| compound | symmetry | functional | remark | result |
|---|---|---|---|---|
| Cu<sub>2</sub>Si | #189 | DFT-r2SCAN | metallic, and in good metals electrons carry most of the heat | electronic thermal conductivity by Wiedemann Franz at 300 K 45 W/(m K); bulk over shear modulus 3.56; longitudinal sound speed 5.40 km/s; transverse sound speed 2.44 km/s; mean sound speed 2.75 km/s; Debye temperature 358 K; minimum lattice thermal conductivity 1.1 W/(m K) |
| CaGaSn | P63/mmc | DFT-r2SCAN | metallic, and in good metals electrons carry most of the heat | electronic thermal conductivity by Wiedemann Franz at 300 K 16 W/(m K); bulk over shear modulus 1.41; longitudinal sound speed 4.31 km/s; transverse sound speed 2.60 km/s; mean sound speed 2.88 km/s; Debye temperature 291 K; minimum lattice thermal conductivity 0.61 W/(m K) |
| YNi<sub>6</sub>P<sub>4</sub> | #187 | DFT-r2SCAN | metallic, and in good metals electrons carry most of the heat | electronic thermal conductivity by Wiedemann Franz at 300 K 21 W/(m K); bulk over shear modulus 2.62; longitudinal sound speed 6.25 km/s; transverse sound speed 3.14 km/s; mean sound speed 3.52 km/s; Debye temperature 456 K; minimum lattice thermal conductivity 1.3 W/(m K) |
| La<sub>3</sub>BiSe<sub>2</sub> | #164 | r²SCAN+rVV10 | metallic, and in good metals electrons carry most of the heat | electronic thermal conductivity by Wiedemann Franz at 300 K (r2SCAN) 16 W/(m K); bulk over shear modulus 1.91; longitudinal sound speed 4.01 km/s; transverse sound speed 2.23 km/s; mean sound speed 2.48 km/s; Debye temperature 236 K; minimum lattice thermal conductivity 0.48 W/(m K) |
| Ta3Al | Cmcm | DFT-r2SCAN | metallic, and in good metals electrons carry most of the heat | electronic thermal conductivity by Wiedemann Franz at 300 K 17 W/(m K); bulk over shear modulus 2.30; longitudinal sound speed 4.67 km/s; transverse sound speed 2.45 km/s; mean sound speed 2.74 km/s; Debye temperature 315 K; minimum lattice thermal conductivity 0.80 W/(m K) |
| Sr<sub>2</sub>Ni<sub>3</sub>CuSi<sub>2</sub> | #156 | DFT-r2SCAN | metallic, and in good metals electrons carry most of the heat | electronic thermal conductivity by Wiedemann Franz at 300 K 68 W/(m K); bulk over shear modulus 2.10; longitudinal sound speed 5.07 km/s; transverse sound speed 2.74 km/s; mean sound speed 3.06 km/s; Debye temperature 344 K; minimum lattice thermal conductivity 0.84 W/(m K) |
| BaAuAlGe<sub>2</sub> | #107 | DFT-r2SCAN | metallic, and in good metals electrons carry most of the heat | electronic thermal conductivity by Wiedemann Franz at 300 K 48 W/(m K); bulk over shear modulus 1.91; longitudinal sound speed 4.00 km/s; transverse sound speed 2.22 km/s; mean sound speed 2.47 km/s; Debye temperature 260 K; minimum lattice thermal conductivity 0.59 W/(m K) |
| Zr6O2N | Pnnm | DFT-r2SCAN | metallic, and in good metals electrons carry most of the heat | electronic thermal conductivity by Wiedemann Franz at 300 K 11 W/(m K); bulk over shear modulus 1.61; longitudinal sound speed 6.70 km/s; transverse sound speed 3.90 km/s; mean sound speed 4.33 km/s; Debye temperature 511 K; minimum lattice thermal conductivity 1.3 W/(m K) |